Calculated properties

a 4-atom Ir cluster on monolayer h-BN, unreacted with the surface
functional: HSE06+D3(BJ)//r2SCAN+rVV10
remark: the same calculation in r2SCAN+rVV10 missed its lab check; the flat form may be barely stable, or a saddle; the flat form isn't level
energy of the heaped or upright form less the flat-lying form: -0.91 eV

Ta_6 cluster on the clean TiN(100) surface, unreacted with the surface
functional: r2SCAN+rVV10
remark: this method missed its lab check; a larger cell may hold a lower, longer shape; the program warned about an electronic state
energy of the heaped or upright form less the flat-lying form: 1.30 eV

3-atom Cu cluster on Si(100)-(2×1):Cl with one Cl on each dimer atom, unreacted with the surface
functional: r2SCAN+rVV10
remark: this method missed its lab check; an atom lies within the surface; rests on an intact structure that is metastable against reacting with the surface; the flat form isn't level
energy of the heaped or upright form less the flat-lying form: 0.32 eV

4-atom Mo cluster on the bare m-HfO$_2$($\bar{1}$11) surface, unreacted with the surface
functional: r2SCAN+rVV10
remark: this method missed its lab check
energy of the heaped or upright form less the flat-lying form: -0.03 eV

a 2-atom Ir cluster on α-cristobalite SiO2(101) with 2.4 OSiMe3 and 2.4 OH per nm², unreacted with the surface
functional: DFT (PBEsol)
remark: the same calculation in r2SCAN+rVV10 missed its lab check; may include a change of the surface itself; an atom lies within the surface; rests on an intact structure that is metastable against reacting with the surface
energy of the heaped or upright form less the flat-lying form: 0.11 eV

6-atom copper cluster on oxygen-covered Ru(0001) (1/4 monolayer, hcp hollows, 2×2), unreacted with the surface
functional: r2SCAN+rVV10
remark: this method missed its lab check; rests on an intact structure that is metastable against reacting with the surface; the slab's magnetism may be an artefact
energy of the heaped or upright form less the flat-lying form: 0.80 eV

5-atom molybdenum nucleus on the clean distorted cubic TaN(100) surface, unreacted with the surface
functional: RPBE
remark: the same calculation in r2SCAN+rVV10 missed its lab check; rests on an intact structure that is metastable against reacting with the surface; a soft, vacancy-free slab, unlike the real crystal
energy of the heaped or upright form less the flat-lying form: -0.39 eV

a 6-atom Ni cluster on bare NiAl(110), unreacted with the surface
functional: r2SCAN+rVV10
remark: this method missed its lab check
energy of the heaped or upright form less the flat-lying form: 0.20 eV

4-atom zinc nucleus on the surface of monolayer WSe$_2$, unreacted with the surface
functional: HSE06+D3(BJ)//r2SCAN+rVV10
remark: the same calculation in r2SCAN+rVV10 missed its lab check
energy of the heaped or upright form less the flat-lying form: 0.00 eV

a 3-atom Pt cluster on graphene, unreacted with the surface
functional: r2SCAN+rVV10
remark: this method missed its lab check
energy of the heaped or upright form less the flat-lying form: -1.26 eV

2-atom platinum nucleus on the surface of monolayer WS$_2$, unreacted with the surface
functional: HSE06+D3(BJ)//r2SCAN+rVV10
remark: the same calculation in r2SCAN+rVV10 missed its lab check
energy of the heaped or upright form less the flat-lying form: 0.89 eV

5-atom indium nucleus on the surface of monolayer MoS$_2$, unreacted with the surface
functional: rev-vdW-DF2
remark: the same calculation in r2SCAN+rVV10 missed its lab check; a larger cell may hold a lower, longer shape
energy of the heaped or upright form less the flat-lying form: 0.20 eV

W4 cluster on Pt(111), unreacted with the surface
functional: DFT (PBEsol)
remark: the same calculation in r2SCAN+rVV10 missed its lab check
energy of the heaped or upright form less the flat-lying form: 1.07 eV

a 4-atom Mo cluster on Ta(110), unreacted with the surface
functional: r2SCAN+rVV10
remark: this method missed its lab check
energy of the heaped or upright form less the flat-lying form: 2.14 eV

a 4-atom Cu cluster on bare GaN(10-10), unreacted with the surface
functional: rev-vdW-DF2
remark: the same calculation in r2SCAN+rVV10 missed its lab check; the flat form isn't level
energy of the heaped or upright form less the flat-lying form: 0.40 eV

a 4-atom Cu cluster on bare Ge(100), with buckled dimers (p(2×2)), unreacted with the surface
functional: HSE06+D3(BJ)//r2SCAN+rVV10
remark: the same calculation in r2SCAN+rVV10 missed its lab check; may include a change of the surface itself; an atom lies within the surface
energy of the heaped or upright form less the flat-lying form: 0.13 eV